Compound & Symmetry & Theory & Average on-site force constant of Rb [N/m] & Average on-site force constant of Sb [N/m] & Average on-site force constant of S [N/m] & Average on-site force constant of O [N/m] & Average on-site force constant of F [N/m] \\
\hline
orthorhombic RbSb(SO$_{4}$)F$_{2}$ & Pna2$_{1}$, #33 & r2SCAN meta-GGA & 29 & 309 & 1195 & 337 & 125 \\